First-principles data

* θ-Al2O3, (100) face, 11.5 Å thick film: PBE+D4 electron affinity 2.5 eV [experiment: Al2O3 (phase not stated): electron affinity = 1.92 eV]